C2InSnY4 (P-6m2), neutral yttrium antisite on the indium site (Y_In), 32-atom supercell | HSE06 hybrid DFT | electronic DOS in a window of about ±0.4 eV centered on the Fermi energy: 0.319 states/eV per atom
BaTeSe2 (C2/c), (001) surface, 3.6 Å film | r2SCAN meta-GGA | VBM depth below vacuum: 4.63 eV
Cr8N (P42/mnm), neutral N-on-Cr antisite (8-fold site), 36-atom cell | DFT-LDA (remark: doubtful: the cells may be in different spin or electronic states, so their differences needn't come from the stated change) | electronic DOS in a window of about ±0.4 eV centered on the Fermi energy: 0.979 states/eV per atom
IrPt (I41/amd), (001) surface, 11.6 Å film | HSE06 hybrid DFT (remark: doubtful: it includes the strain energy of another functional's geometry) | E_surf: 2.74 J m-2
TaVPt4Ni2 (C222) | MACE-MPA-0 (machine-learned potential) | mean atomic volume: 14.4 A^3/atom
MnSi2Zr6 (P-62m), bismuth on the silicon site (Bi_Si), x_Bi = 25% | r2SCAN meta-GGA | a-axis lattice constant: 7.588 angstrom | c: 3.612 angstrom | average of the 9 shortest interatomic distances from the doping site: 3.017 angstrom | per-atom volume change ΔV/V_0: 3.675 %
As4B2In3P(100) slab (Imm2), 7.6 Å slab | MS1 (remark: doubtful: it includes the strain energy of another functional's geometry) | E_surf: 0.34 J m-2
MgRuO4 (Pnc2), neutral Ru-on-Mg antisite, 24-atom cell | TM | electronic DOS in a window of about ±0.4 eV centered on the Fermi energy: 0.648 states/eV per atom
Co3IrZr2 (R-3m) | EV93 | electronic DOS in a window of about ±0.4 eV centered on the Fermi energy: 1.218 states/eV per atom
NbRh5Zr6 (C2/m), manganese on the zirconium site (Mn_Zr) (next to 2 Nb and 6 Rh), 1/12 substitution | HSE06 hybrid DFT | electronic DOS in a window of about ±0.4 eV centered on the Fermi energy: 0.492 states/eV per atom | spin polarisation near the Fermi level: 11.95 % | total spin moment per cell: 5.179 μB | highest spin magnetic moment among all atomic sites: 4.414 μB
AsCuS4Sn (Imma), neutral arsenic antisite on the tin site (As_Sn), 28-atom supercell | r²SCAN+rVV10 | theoretical largest E_g near the Fermi energy: 0.298 eV | theoretical energy gap between occupied and unoccupied states: 0.000 eV
Mn (Pm-3n), (111) surface, 6.6 Å film | SCAN+rVV10 (remark: doubtful) | work function: 3.68 eV [measured: Mn (bcc): work function 4.1 eV]
Hf2MoZn2 (Cmmm), (100) surface, 5.4 Å film | HSE06 hybrid DFT | theoretical band gap: 0.00 eV
LaAu10Ag2 (P-1), Cd substituting for Au (site 5 of 6), 1 in 20 | r2SCAN meta-GGA | a-axis lattice constant: 5.537 angstrom | unit-cell parameter b: 7.273 angstrom | c: 7.313 angstrom | average of the 14 shortest interatomic distances from the doping site: 3.146 angstrom | per-atom volume change ΔV/V_0: 0.544 %
Al4BGaN6 (P3), neutral boron vacancy (V_B), 72-atom supercell | HSE06 hybrid DFT | mean outward NN displacement Δr around the defect: 0.253 angstrom | largest displacement of a host atom: 0.272 angstrom
Ge2Ni2Sr(101) slab (I4/mmm), 3.8 Å slab | r2SCAN meta-GGA | E_surf: 1.04 J m-2
NbPdTa(100) slab (P4/nmm), 4.9 Å slab | r2SCAN meta-GGA | electronic DOS in a window of about ±0.2 eV centered on the Fermi energy: 1.018 states/eV per atom
B6ScV2(10-10) slab (P6/mmm), 18.1 Å slab | MVS | work function: 5.65 eV
CrRhNi2 (P4/mmm), Fe substituting for Cr, 1 in 8 | OFR2 | electronic DOS in a window of about ±0.4 eV centered on the Fermi energy: 1.188 states/eV per atom | spin polarisation near the Fermi level: 34.95 % | total spin moment per cell: 16.78 μB | highest spin magnetic moment among all atomic sites: 3.004 μB
AlCoCu3 (I4mm) | PBEsol+DMFT | max. long-lived d moment (PM state): 1.241 μB | maximum short-time (τ = 0) d-shell moment: 1.709 μB | quasiparticle mass renormalization: 3.909
Mo3Nb2W6(100) slab (C2/m), 14.2 Å slab | PET-MAD-S 1.6 (machine-learned potential) | E_surf: 3.63 J m-2
C5NbSi3W (P3m1) | DFT (PBEsol) | a-axis lattice constant: 3.133 angstrom | c: 13.52 angstrom
CuPt12Rh3 (P4/mmm) | r2SCAN meta-GGA | electronic DOS in a window of about ±0.4 eV centered on the Fermi energy: 1.385 states/eV per atom | Hill shear modulus: 81.53 GPa | aggregate Young's modulus Y (VRH): 222.0 GPa | C11: 350.6 GPa | C12: 226.5 GPa | C13: 225.2 GPa
Ag2BiSbSe4(110) slab (Imma), 11.4 Å slab | SG4 | VBM depth below vacuum: 4.44 eV
HgZnSe2 (P-4m2), Al substituting for Zn, 1 in 8 | HSE06 hybrid DFT | theoretical largest E_g near the Fermi energy: 0.791 eV | theoretical energy gap between occupied and unoccupied states: 0.000 eV
CdO3Sn(11-20) slab (R3c), 5.5 Å slab | GAM | electron affinity (EA): 4.93 eV
Al3Co2Ru(110) slab (P4/mmm), 4.1 Å slab | r2SCAN meta-GGA (remark: doubtful: the cells may be in different spin or electronic states, so their differences needn't come from the stated change) | electronic DOS in a window of about ±0.2 eV centered on the Fermi energy: 0.574 states/eV per atom
InNiPdY, (110) film, thickness: approx. 9 Å | HISS+SOC | work function: 3.40 eV
Ta2BP (P63/mmc), neutral P vacancy, 32-atom cell | r2SCAN meta-GGA | mean outward NN displacement Δr around the defect: 0.035 angstrom | largest displacement of a host atom: 0.040 angstrom
B4NiY (I4/mmm), carbon on the boron site (C_B) (3-fold site), 1/16 substitution | r2SCAN meta-GGA | a-axis lattice constant: 7.519 angstrom | c: 8.412 angstrom | average of the 3 shortest interatomic distances from the doping site: 1.639 angstrom | per-atom volume change ΔV/V_0: -0.921 %
P2S3 (Pmn2_1), sheet, N = 4 layers | HSE06+D3 | average nearest-neighbor distance ⟨d_NN⟩: 2.111 angstrom | vertical distance between the top and bottom atoms: 18.46 angstrom | mean interlayer distance: 5.352 angstrom
ScTi3(001) slab (Cmcm), 9.3 Å slab | r²SCAN+rVV10 | work function: 4.16 eV